Calculated properties

Task: estimate the DFT-r2SCAN result for a Zn atom (neighbours O at 1.90, 1.94 and 1.98 Å; nearest metal In at 2.93 Å; 2.08 Å from the defect) at an O vacancy (charge +1; the missing O was bonded to 1 Ga and 3 Zn; nearest metals Ga at 1.9 Å, Zn at 2.1 Å, Zn at 2.8 Å, Zn at 3.1 Å and Ga at 3.3 Å) in a-InGaZnO₄ model prepared by cooling at 3 K/ps (remark: not checked against measurements; a learned potential made the glass; it may ionize in a larger cell; the isotropic part lacks core polarization; this form is never the stable one in HSE06).
Answer: isotropic ⁶⁷Zn hyperfine coupling constant 40.0 MHz, smallest-magnitude principal value of the ⁶⁷Zn hyperfine tensor 36.5 MHz, principal ⁶⁷Zn HFCC (middle in magnitude) 39.1 MHz and ⁶⁷Zn hyperfine coupling A_zz (largest-magnitude principal value) 44.6 MHz